DFT results

| crystal | space group | system | functional | remark | result | observed |
|---|---|---|---|---|---|---|
| SrCaNb2O6 | P4/mmm | - | LDA (VWN) | - | calculated band-gap energy 0.00 eV | - |
| cadmium telluride | P3m1, #156 | - | PBE+D3(BJ) | - | D_calc 5.110 g/cm3; average nearest-neighbor distance ⟨dNN⟩ 2.768 Å; lattice parameter a 4.573 Å; cell length c 4.307 Å; smallest separation between any cadmium atom and another atom 2.768 Å | CdTe (F-43m): density = 5.86 g/cm³ (300 K) |
| ordered CdTe0.25Se0.75 | P-43m, #215 | - | PBEsol+D3 | - | isotropic shear modulus μ (Hill approximation) 13.73 GPa; VRH Young's modulus 38.16 GPa; elastic modulus C11 67.80 GPa; elastic modulus C12 52.90 GPa; elastic modulus C44 20.65 GPa | - |
| germanium | - | - | DFT-PBE | - | isotropic shear modulus μ (Hill approximation) 44.07 GPa; VRH Young's modulus 106.0 GPa; elastic modulus C11 104.0 GPa; elastic modulus C12 37.33 GPa; elastic modulus C44 53.13 GPa; ν (Hill average) 0.203 | shear modulus = 54.8 GPa, Young's modulus = 138 GPa, C11 = 129 GPa (cubic, single crystal, 298 K), C12 = 48.3 GPa (single crystal, 298 K, adiabatic), C44 = 66.8 GPa (single crystal, 293 K, high purity), Poisson's ratio = 0.27 (diamond, 300 K) |
| Pd2HgAg | C2/m, #12 | (010)-plane biaxial strain: +2% | DFT-PBEsol | - | atomic volume 16.6 A^3/atom | - |
| TiV4Si3 | I4/mcm, #140 | (001)-plane biaxial strain: +2.4% | DFT-r2SCAN | - | E_strained − E_unstrained 18.95 meV atom⁻¹; average in-plane stress (tensile positive) 9.533 GPa | - |
| LuAgV4O12 | P-1, #2 | (001)-plane biaxial strain: +0.5% | DFT-PBEsol | doubtful | harmonic mean of the directional hole effective masses 7.691 m_0 | - |
| FeB-type manganese monoboride | Pnma, #62 | - | DFT-PBEsol | - | magnetic moment 0.87 μ_B/atom | saturation moment per atom = 0.96 μB |
| NbWSSe3 | P3m1, #156 | (0001)-plane biaxial strain: -1% | DFT-PBE | - | calculated band-gap energy 0.00 eV | - |
| In2ScGa2AlN6 | Cm, #8 | uniaxially strained by +0.5% along [001] | DFT-PBEsol | - | electron effective mass 0.20 m_0 | - |
| Ni2Ga | Cmmm | - | DFT-PBEsol | - | D_calc 8.966 g/cm3; average nearest-neighbor distance ⟨dNN⟩ 2.373 Å; lattice parameter a 3.990 Å; unit-cell edge length b 6.902 Å; cell length c 2.517 Å; mean bond length between the Ni site and its 11 nearest neighbours 2.516 Å | - |
| TiV3O8 | C2/m | +1.5% shear strain between [100] and [010] | SevenNet-l3i5 (machine-learned potential) | - | E_strained − E_unstrained 0.575 meV atom⁻¹; shear stress σs 1.177 GPa | - |